Simulation summary

Task: estimate the r2SCAN+rVV10 result for Tm3S4 (Pmmm).
Answer: formation energy per atom -2.36 eV atom⁻¹

Task: estimate the TASK result for rhombohedral WAs$_{2}$Te$_{2}$ (R3m).
Answer: calculated TASK lowest direct band gap minus fundamental band gap 0.22 eV